{"formula": "ZnSe", "case": "Mn(i) migration, zinc-blende, 1+ charge state, unpaired electrons: 4", "xc": "HSE", "remark": "this method missed its lab check", "3D migration barrier [eV]": 0.41}